Computed values

Formula & Symmetry & Case & Method & Surface energy γ [J/m^2] \\
\hline
BaCu2Si & Pmmn & (100) surface, 6.2 Å film & PET-OMat-S (machine-learned potential) & 0.8 \\
orthorhombic Pu₂Pt(010) & Pnma, No. 62 & 8.2 Å film & LDA & 1.3 \\
rhombohedral Hf₂GaC(112̄0) & R3̄m, No. 166 & 6.5 Å film & GGA-PBEsol & 2.6 \\
CaNi2 & P63/mmc & (10-10) surface, 4.3 Å film & SevenNet-0 (machine-learned potential) & 0.9 \\